DFT results

Crystal; Space group; System; Method; C_Q(⁶⁹Ga) [MHz]; net unpaired spin inside the atomic Voronoi polyhedron [electrons]
wurtzite GaN; P63mc; Ca on Ga's site next to Mn on Ga's site, charge +1, spin 1, about Cs symmetry, nucleus: Ga with 4 N at 1.93 to 2.07 Å, 3.17 Å from the atom with the most spin; DD-PBE0 on HSE06 geometries; 29.7; 0.007
β-Ga2O3; -; Ca_{Ga}-Hf_{Ga} pair, charge +1, spin 1/2, on the Ga site with 6 O at a mean 2.00 Å and the Ga site with 6 O at a mean 2.00 Å, about C1 symmetry, nucleus: Ga with 6 O at 1.93 to 2.07 Å, 2.07 Å from the atom with the most spin; r2SCAN on HSE06 geometries; 12.5; -0.006